DFT results

LaBN2 (P-1), start: r²SCAN | G0W0 from r²SCAN | Eg,dir − Eg (G0W0 on r2SCAN): 0.22 eV
spinel Sn3N4 (Fd-3m), start: r²SCAN | G0W0 from r²SCAN | Eg,dir − Eg (G0W0 on r2SCAN): 0.00 eV